compound & symmetry & case & functional & remark & substitution energy [eV] \\
\hline
WMoCu2Al8 & P312 & Zn substituting for Al (next to 6 Al, 3 Cu and 3 W), 1 in 24 & r2SCAN+SOC & - & 0.49 \\
zirconium tungstate & Pmn2₁ & substitutional Hf on the Zr site, 1-in-4 replacement & DFT (r2SCAN) & doubtful & -0.24 \\
SnGe₆ & P-1 & substitutional Al on the Sn site, 1-in-4 replacement & DFT (r2SCAN) & doubtful: it includes the strain energy of another functional's geometry & -0.02 \\
NbMo2ReTe8 & Pmm2 & As substituting for Te (site 4 of 4), 1 in 32 & PET-OMAD-S (machine-learned potential) & doubtful: it includes the strain energy of another functional's geometry & 0.47 \\
black phosphorus (P) & - & Br at a substitutional site, 1-in-24 replacement & PET-MAD-S 1.6 (machine-learned potential) & doubtful: it includes the strain energy of another functional's geometry & 2.21 \\
Ti₂IrPdCu₂Al₂ & P-4m2 & substitutional Li on the Pd site, 1-in-4 replacement & MACE-MPA-0 (machine-learned potential) & - & 1.63 \\
Y₆Sb₂As₃Te & P-1 & substitutional W on the Sb site, 1-in-6 replacement & optB88-vdW & doubtful: it includes the strain energy of another functional's geometry & 6.79 \\
Zr₂PdAl & P4/mmm & substitutional Hf on the Zr site, 1-in-16 replacement & DFT (r2SCAN) & - & 0.14 \\
Mg₂Pd₃Sn₃ & P6₃/mcm & substitutional Pb on the Mg site, 1-in-8 replacement & AM05 & doubtful: it includes the strain energy of another functional's geometry & 1.36 \\
D022 NbPd₃ & I4/mmm & substitutional vanadium on the Pd site (site 2 of 2), 1-in-27 replacement & DFT (r2SCAN) & - & 0.99 \\
Cd₃Hg₂Se₄Te & P1 & substitutional Ag on the Hg site (next to 2 Se and 2 Te), 1-in-6 replacement & PBEsol+D3(BJ) & doubtful: it includes the strain energy of another functional's geometry & 0.86 \\
A15 V₃Pd & Pm-3n & substitutional Au on the Pd site, 1-in-8 replacement & PET-OMAD-S (machine-learned potential) & - & 0.34 \\
Hf₃Ge₂ & P4/mbm & substitutional Cd on the Ge site, 1-in-12 replacement & DFT (PBEsol) & - & 2.40 \\
MgCdZn₆S₈ & P-42m & substitutional In on the Zn site (site 1 of 3), 1-in-12 replacement & DFT-LDA & doubtful: it includes the strain energy of another functional's geometry & 1.66 \\
W₄Ag & I4/m & substitutional Au on the Ag site, 1-in-5 replacement & SCAN & doubtful: it includes the strain energy of another functional's geometry & -0.98 \\
LaAg8Te6 & R-3 & In substituting for Ag (7-fold site), 1 in 16 & DFT (r2SCAN) & - & -0.79 \\
Cu₂HgGeS₂Te₂ & Fmm2 & substitutional Mg on the Cu site, 1-in-8 replacement & DFT-LDA & doubtful: it includes the strain energy of another functional's geometry & -1.22 \\
KHgC₂N₂I & Cmcm & substitutional Ga on the Hg site, 1-in-6 replacement & r2SCAN+D4+SOC & doubtful: it includes the strain energy of another functional's geometry & 0.59 \\
Ga₂Al₄As₅Sb & Cm & substitutional S on the As site (site 2 of 5), 1-in-15 replacement & DFT-LDA & doubtful: it includes the strain energy of another functional's geometry & -0.21 \\
zincblende zinc sulfide & F-43m & substitutional Re on the Zn site, 1-in-16 replacement & vdW-DF & doubtful: it includes the strain energy of another functional's geometry & 4.88 \\
bismuth selenoiodide & Pnma & substitutional Br on the I site, 1-in-8 replacement & DFT-LDA & doubtful: it includes the strain energy of another functional's geometry & -0.27 \\
Mo3VS6Se2 & P-6m2 & Sb substituting for S (site 2 of 3), 1 in 18 & rVV10 & - & 2.42 \\
FrRb₄H₅ & Immm & substitutional Cl on the H site (site 1 of 3), 1-in-15 replacement & r2SCAN+D4 & - & -3.77 \\
tetragonal Pt₃Al & P4/mbm & substitutional Ca on the Pt site (site 3 of 3), 1-in-24 replacement & DFT-LDA & doubtful: it includes the strain energy of another functional's geometry & -0.23 \\